When ZnNiFe2C in P4/mmm (on the lattice of Fe2NiZnN) is calculated with WC, the net spin moment is 0.61 μB/atom.
When ScBN2 in P3m1 (on the lattice of AlBN2) is calculated with HSEsol, the calculated band gap is 0.00 eV.
When lithium selenogallate (LiGaSe2) in P-4m2 is calculated with LDA, the calculated band gap is 1.14 eV. When LiGaSe2 (Pna21) is measured, the band gap is 3.34 eV (single crystal, 298 K).
We ran TPSSh on AlGaMgSe2TeS in P1 and found that its calculated direct gap Eg,dir is 2.741 eV.
When ReKCsBr6 in F-43m is calculated with PBEsol (remark: not the ground state), the calculated band gap is 0.73 eV.
When AlCoRuNb in F-43m is calculated with WC, the calculated band gap is 0.00 eV.
We ran PBEsol on NiCoRu4Ta2 in P4/mmm (-2% uniaxial strain along [001]) and found that its N(E) within ~0.2 eV of EF is 1.037 states/eV per atom and its uniaxial stress (tension positive) is -3.540 GPa.
When Ti4N3 in I4/mmm (at 10 GPa) is calculated with v2-sregTM, the reflectance R at λ = 589 nm is 55.61 %, the refractive index at 589 nm is 2.599, the extinction coefficient at 589 nm is 3.235, the refractive index at 193 nm is 2.052 and the extinction coefficient at 193 nm is 1.759.